Computed values

amorphous InGaZnO4 with 6.9 OH groups/nm², surface O atom (bonded to Zn and Ga, and to Ti of the adsorbate; 0.6 Å below the adsorbate-free surface's top heavy atom) beside the adsorbed product of the step O-H* + Ti(NMe2)4 → O-Ti(NMe2)3* + HNMe2, coverage 0.86 per nm² by r²SCAN ΔSCF on r²SCAN+rVV10 geometries (remark: its lab check passed, but had no case like this; one small patch, and a learned potential made the glass; the surface is metastable, as it has a lower form; the product may have lower forms) => BE(O 1s) relative to E_vac of the surface prior to adsorption (single-line experimental calibration) 534.44 eV, oxygen 1s core-electron binding energy shift (ΔCEBE) from the same level in the substrate -0.11 eV, O 1s core-level shift excluding final-state screening, relative to the same line of the substrate -0.30 eV, final-state (screening) contribution to the O 1s binding energy shift from the substrate line 0.19 eV
beta-N4Si3 (space group P63/m, #176), N vacancy defect neighboring P substituting for Si, charge +1, spin 1/2, on the N site with 3 Si at a mean 1.74 Å, about C1 symmetry, nucleus: Si with 4 N at 1.72 to 1.75 Å, 2.91 Å from the atom with the most spin by PBEsol on HSE06 geometries (remark: this charge is never the stable one) => local spin population from Voronoi analysis 0.011 electrons
CH3NH2* → CH2NH2* + H* on Mo(111) by rev-vdW-DF2 (remark: this method missed its lab check) => reaction barrier measured from the adsorbed reactant 0.75 eV, transition-state energy relative to the gas-phase reactant -0.51 eV
CHC adlayer on the Ru(10-15) surface, 1.35 nm² cell by RPBE//rev-vdW-DF2 => average formation energy per adsorbate at a coverage of 0.7 nm⁻², relative to gas-phase CH4 and H2 2.06 eV, average formation energy per adsorbate at a coverage of 3.0 nm⁻², relative to gas-phase CH4 and H2 2.25 eV, average formation energy per adsorbate at a coverage of 4.4 nm⁻², relative to gas-phase CH4 and H2 2.41 eV, average formation energy per adsorbate at a coverage of 5.9 nm⁻², relative to gas-phase CH4 and H2 2.55 eV, average formation energy per adsorbate at a coverage of 7.4 nm⁻², relative to gas-phase CH4 and H2 2.69 eV, average formation energy per adsorbate at a coverage of 8.1 nm⁻², relative to gas-phase CH4 and H2 2.84 eV